DFT results

Crystal & Symmetry & Theory & Result \\
\hline
hexagonal PtS2 (platinum(IV) sulfide) & P63mc & rev-vdW-DF2 & maximum zone-centre vibrational frequency of the computational cell 330.9 1/cm \\
orthorhombic Zn3CdTe4 & Amm2 & r2SCAN & mean interatomic distance between cadmium and its 4 nearest neighbouring atoms 2.804 Å \\
hexagonal Sc2ZnAl3 & P63/mmc & r2SCAN & phonon-limited basal-plane resistivity at 300 K 35.72 μΩ·cm; phonon-induced electrical resistivity in the c direction at 300 K 25.82 μΩ·cm; EPC constant λ 0.441; mean free path of electrons at 300 K 4.617 nm \\
InSnTe3 & P-31m & rVV10 & volume per atom 35.5 A^3/atom \\